DFT results

compound; theory; remark; ΔE for 2 monomers → dimer, per dimer [eV]
gaseous Ga(C2H5)3; rev-vdW-DF2//r²SCAN+rVV10; only r2SCAN+rVV10 has a lab check's verdict; -0.26
gaseous Al(NMe2)3; rev-vdW-DF2//r²SCAN+rVV10; only r2SCAN+rVV10 has a lab check's verdict; -1.89